Formula; Symmetry; Case; Method; Remark; E_surf [J/m2]; experiment
Nb₂CN(112̄0); P3m1; d_slab = 6.5 Å; GGA-PBE; doubtful: it includes the strain energy of another functional's geometry; 1.49; -
zinc-blende boron phosphide(110); -; d_slab = 14.4 Å; SevenNet-l3i5 (machine-learned potential); -; 1.56; -
wurtzite aluminum nitride(101̄0); -; d_slab = 13.6 Å; GGA-PBEsol; doubtful: it includes the strain energy of another functional's geometry; 2.28; -
ordered Sn₀.₅Ge₀.₅O₂(001); P2₁/c; d_slab = 5.1 Å; GGA-PBEsol; -; 1.35; -
rock-salt NaBr; Fm-3m; (001) surface, 15.1 Å film; PET-OMat-S (machine-learned potential); -; 0.11; surface energy = 0.178 J/m² ((001) face, extrapolated to 0 K, cleavage or contact angle)
potassium barium antimonide K₅Ba₂Sb₃; I4/mmm; (100) surface, d_slab = 11.6 Å; LDA; -; 0.43; -
magnesium tin oxide MgSnO₂; P2₁/m; (010) surface, d_slab = 5.3 Å; LDA; doubtful: it includes the strain energy of another functional's geometry; 1.02; -
intermetallic NiCuAl₂(100); Imm2; d_slab = 6.9 Å; GGA-PBEsol; -; 1.61; -
ordered Mg₀.₅Zn₀.₅O(110); P4/mmm; d_slab = 4.2 Å; revPBE; -; 0.81; -
rutile-type zirconia(001); -; d_slab = 8.1 Å; GGA-PBEsol; -; 1.95; ZrO2 (amorphous): mean surface energy = 0.7 J/m² (surface enthalpy, derived from calorimetric data)
Hf₂TiCN₂(112̄0); P3m1; d_slab = 6.3 Å; SevenNet-0 (machine-learned potential); -; 2.42; -
ordered ZnS₀.₂₅Se₀.₇₅(112̄0); R3m; d_slab = 5.9 Å; SevenNet-l3i5+D3(BJ) (machine-learned potential); -; 0.64; -
ordered Ga₀.₆In₀.₄Sb(112̄0); R3m; d_slab = 8.9 Å; SevenNet-0 (machine-learned potential); -; 0.32; -
manganese vanadium oxide MnVO₄; Cmmm; (100) surface, d_slab = 6.3 Å; GGA-PBEsol; -; 0.64; -
wolframite-type scandium tantalate(010); P2/c; d_slab = 5.7 Å; r²SCAN; -; 1.01; -
boron nitride(110); F4̄3m; d_slab = 11.5 Å; GGA-PBEsol; doubtful: it includes the strain energy of another functional's geometry; 3.13; -
cobalt tetraboride(010); Pnnm; d_slab = 5.3 Å; SevenNet-0 (machine-learned potential); -; 3.29; -
CrCdSTe; P3m1; (11-20) surface, 7.6 Å film; GGA-PBE; doubtful: it includes the strain energy of another functional's geometry; 0.15; -
zirconium titanium nitride ZrTi₂N₃; P3̄m1; (101̄0) surface, d_slab = 10.7 Å; rev-vdW-DF2; doubtful: it includes the strain energy of another functional's geometry; 2.93; -
palladium nickel silicide PdNiSi₂; P2₁/m; (001) surface, d_slab = 11.7 Å; GGA-PBE; -; 1.69; -
titanium tin oxide TiSnO₄; I4̄m2; (100) surface, d_slab = 3.9 Å; PET-MAD-S 1.6 (machine-learned potential); -; 0.79; -
LiZnSb; P63mc; (11-20) surface, 4.3 Å film; PET-OMAD-S (machine-learned potential); -; 0.58; -
phenacite-type germanium nitride(0001); -; d_slab = 7.8 Å; PBE+D3; doubtful: it includes the strain energy of another functional's geometry; 2.08; -
Ag; Fm-3m; (001) surface, 4.0 Å film; GGA-PBE; doubtful: it includes the strain energy of another functional's geometry; 0.81; Ag (Fm-3m): mean surface energy = 1.13 J/m² (solid-vapor)